Calculated properties

r2SCAN+U predicts that AsKNiO4 (No. 148) (600 K) has a cutoff frequency for 50% of the phonon heat transport of 51 cm⁻¹ and a cutoff frequency for 90% of the phonon heat transport of 139 cm⁻¹.
r2SCAN gives Mo9Se11 (P63/m) (at 600 K) a cutoff frequency for 50% of the phonon heat transport of 26 cm⁻¹ and a cutoff frequency for 90% of the phonon heat transport of 47 cm⁻¹.
r2SCAN+U gives AgCr3O8 (No. 12) (600 K) a cutoff frequency for 50% of the phonon heat transport of 74 cm⁻¹ and a cutoff frequency for 90% of the phonon heat transport of 337 cm⁻¹.
r2SCAN+rVV10 predicts that Mg2Te3 (No. 15) (300 K) has a cutoff frequency for 50% of the phonon heat transport of 35 cm⁻¹ and a cutoff frequency for 90% of the phonon heat transport of 96 cm⁻¹.